{"compound": "HfNBr on SnS", "method": "r²SCAN+rVV10", "binding energy [meV/Å²]": 14.78, "spacing [Å]": 3.511, "interface dipole [eV]": -0.128}
{"compound": "amorphous Al0.8Ge0.2O1.16N0.29 on GaN", "method": "r²SCAN with hybrid band edges", "remark": "a learned potential made the glass; this method failed a lab check: barrier for electrons", "electron barrier [eV]": 1.801}
{"compound": "F-43m GaAs(100) on P42/mnm MgF2(100)", "method": "r²SCAN+rVV10 with HSE06 band edges", "valence offset (film less substrate) [eV]": 6.77, "conduction offset (film less substrate) [eV]": -1.55}
{"compound": "Pmn21 AgCu2PS4(010) on P21/c HfO2(111)", "method": "r²SCAN+rVV10 with HSE06 band edges", "valence offset (film less substrate) [eV]": 2.36, "conduction offset (film less substrate) [eV]": -0.82}
{"compound": "interface between Na and InP(110)", "method": "r²SCAN with HSE06 band edges", "remark": "this method failed a lab check: a barrier's change between two contacts on one III–V crystal; this method failed a lab check: a barrier's change between two nitrides or other such compounds on Si or Ge", "electron barrier [eV]": -0.04, "hole barrier [eV]": 1.38}
{"compound": "LaSeF(10-10) with a Ta5B6(111) overlayer", "method": "r²SCAN+rVV10", "remark": "this method failed a lab check: work of separation", "work of separation [J/m²]": 0.87}
{"compound": "InxAl1−xP (x = 0.8125)–CdxMg1−xSe (x = 0.4375) heterointerface on a (110) ZnSe0.375Te0.625 substrate", "method": "HSE06 + spin-orbit coupling", "hole barrier from the first layer into the second [eV]": 0.840, "calculated first layer's gap [eV]": 1.502, "calculated second layer's gap [eV]": 2.468}
{"compound": "P-31m Ta2N(10-10) on P4/ncc Sr3SiO5(110)", "method": "r²SCAN+rVV10 with HSE06 band edges", "remark": "this method failed a lab check: a barrier's change between two metals on one substrate", "electron barrier [eV]": 1.87, "hole barrier [eV]": 3.74}
{"compound": "interface between largely disordered AgPb and a-HfO2, with 4.5 interfacial O atoms per nm²", "method": "DFT-r2SCAN", "remark": "a learned potential made the glass; this method failed its lab check", "effective work function [eV]": 4.904}
{"compound": "Cmcm LaRh(010) on I-42d MgGeP2(110)", "method": "r²SCAN+rVV10 with HSE06 band edges", "remark": "this method failed a lab check: a barrier's change between two metals on one substrate", "electron barrier [eV]": 0.84, "hole barrier [eV]": 1.25}
{"compound": "MgCl2 bilayer", "method": "r²SCAN+rVV10", "work of separation [J/m²]": 0.17, "shear stiffness [GPa/nm]": 9.6, "gap between the layers' outermost nuclei [Å]": 3.123}
{"compound": "InSb–InP1−xSbx (x = 0.75) heterointerface on a (001) InSb substrate", "method": "HSE06 + spin-orbit coupling", "remark": "a layer has next to no gap", "electron barrier from the first layer into the second [eV]": -0.203, "hole barrier from the first layer into the second [eV]": 0.029, "calculated first layer's gap [eV]": 0.077, "calculated second layer's gap [eV]": -0.097}
{"compound": "Pt(100)/phosphorene monolayer junction", "method": "r²SCAN+rVV10", "unrelaxed work of separation [J/m²]": 3.231, "spacing [Å]": 2.031, "work function of the contact [eV]": 5.814, "change of vacuum level on adding the sheet [eV]": -1.433}
{"compound": "Ag2BaGeS4(100)/trigonal La2O3(0001) interface", "method": "r²SCAN+rVV10 with HSE06 band edges", "valence offset (film less substrate) [eV]": 1.76, "conduction offset (film less substrate) [eV]": -1.88}
{"compound": "ZnSnAs2(110)/AlGaAs2(100) [zincblende (110)] interface", "method": "DFT-HSE06", "remark": "not checked against measurements", "valence offset (film less substrate) [eV]": 0.35, "conduction offset (film less substrate) [eV]": -0.75}
{"compound": "a-SiO2/largely crystalline HfO2 stack with a dipole layer of 75% Zr/25% Ta oxide", "method": "r²SCAN with HSE06's opening", "remark": "a learned potential made the glass", "calculated slab gap [eV]": 4.919}
{"compound": "Si0.125Ge0.875/In0.125Ga0.875As0.875P0.125 on GaAs(110)", "method": "HSE06 + spin-orbit coupling", "remark": "this method failed a lab check: barrier for electrons", "electron barrier from the first layer into the second [eV]": -0.025}
{"compound": "Pnma Ni2Si(101) on Pnma MgB4(100)", "method": "r²SCAN+rVV10 with HSE06 band edges", "remark": "this method failed a lab check: a barrier's change between two metals on one substrate", "electron barrier [eV]": 1.12, "hole barrier [eV]": -0.44}
{"compound": "interface between HfSi and Si(100), with segregated Au", "method": "DFT-r2SCAN", "interface energy [J/m²]": 1.58}
{"compound": "AlGaAs2(100) [zincblende (110)]/NbBO4(100) interface", "method": "r²SCAN+rVV10 with HSE06 band edges", "valence offset (film less substrate) [eV]": 3.39, "conduction offset (film less substrate) [eV]": 0.83}
{"compound": "Zn(0001) on Hf-ended HfB2(0001) (aluminium diboride structure)", "method": "r²SCAN+rVV10", "work of separation [J/m²]": 3.37, "work of adhesion (at most twice the metal's surface energy) [J/m²]": 1.15, "contact angle [degrees]": 0, "spacing [Å]": 2.19}
{"compound": "Fe(110) coating on orthorhombic perovskite-structured SrSnO3(001)", "method": "r²SCAN+rVV10 with HSE06 band edges", "remark": "the interface didn't stay intact", "electron barrier [eV]": 0.02}
{"compound": "K2PtS2(011) with an YbSi2(10-11) overlayer", "method": "r²SCAN+rVV10", "shortest distance across [Å]": 3.08, "interface dipole [eV]": 1.67}
{"compound": "ScPdSb(110) covered by RhTe(10-10)", "method": "r²SCAN+rVV10 with HSE06 band edges", "remark": "this method failed a lab check: a barrier's change between two metals on one substrate", "electron barrier [eV]": 0.53, "hole barrier [eV]": -0.13}